ordered Ge1.5Si1.5N4 (Pm), ε_biax = +1.5% in the (001) plane, all other strains zero by r2SCAN -> electron effective mass 0.35 electron masses
ordered Sn1.5Ge1.5N4 (Pm), (001) plane strained biaxially by +0.75% by PBEsol -> electron effective mass 0.16 electron masses
cubic SrZrO3, (111) plane strained biaxially by +3% by PBE -> electron effective mass 0.50 electron masses
MgLa2TiO6 (P4/mmm) by PBEsol (remark: doubtful) -> electron effective mass 0.60 electron masses
AlB5P6 (P-62m) by LDA -> electron effective mass 0.29 electron masses
LuHgAlC2 (P-4m2) by optB88-vdW -> electron effective mass 0.19 electron masses
Zn2SnGeN4 (Pc), -0.5% biaxial strain in the (010) plane by PBE+D3 -> electron effective mass 0.11 electron masses
Al3As2Sb (I-4m2), uniaxially strained by +1.5% along [001], zero transverse strain by r2SCAN+D3(BJ) (remark: doubtful) -> electron effective mass 0.34 electron masses
ZrSSe, two-dimensional structure, ε_biax = +0.5% in plane by PBE -> electron effective mass 0.42 electron masses
ordered In0.75Al0.25N (Pm), (100) plane strained biaxially by -1.5% by optB88-vdW -> electron effective mass 0.08 electron masses
NaLi6BiO6 (R-3m) by PBE -> electron effective mass 0.47 electron masses
ZrSi5N8 (R-3m) by PBEsol -> electron effective mass 0.47 electron masses
TaNb2VO10 (Pm), +2% uniaxial deformation along [010] by PBEsol -> electron effective mass 1.93 electron masses
YSc2In2N5 (R3m) by PBEsol -> electron effective mass 0.55 electron masses
ordered In1.5Ga0.5O3 (R3) by PBE (remark: doubtful: the differences between the cells may be largely numerical noise or rounding) -> electron effective mass 0.15 electron masses
Ge7Si3 (R3m) by GFN1-xTB (tight binding) (remark: doubtful: the gap is so narrow that the bands may be inverted) -> electron effective mass 0.32 electron masses